DFT results

We ran r²SCAN + transition-state theory on H interstitial in amorphous In-Mg-O (In:Mg = 5:1) (145-atom sample no. 1) (remark: a learned potential made the glass; not checked against measurements) and found that its hydrogen/deuterium diffusion coefficient ratio, D_H/D_D, at 100 °C is 2.1, its hydrogen/deuterium diffusion coefficient ratio, D_H/D_D, at 200 °C is 1.7, its hydrogen/deuterium diffusion coefficient ratio, D_H/D_D, at 300 °C is 1.6 and its hydrogen/deuterium diffusion coefficient ratio, D_H/D_D, at 400 °C is 1.5.

When H interstitial in amorphous In-Ga-Zn-O (In:Ga:Zn = 1:1:2) (162-atom sample no. 6) is calculated with r²SCAN + transition-state theory (remark: a learned potential made the glass; not checked against measurements), the hydrogen/deuterium diffusion coefficient ratio, D_H/D_D, at 100 °C is 2.1.

When H interstitial in amorphous In-Ga-Zn-O (In:Ga:Zn = 1:3:2) (168-atom sample no. 8) is calculated with r²SCAN + transition-state theory (remark: a learned potential made the glass; not checked against measurements), the hydrogen/deuterium diffusion coefficient ratio, D_H/D_D, at 100 °C is 2.7.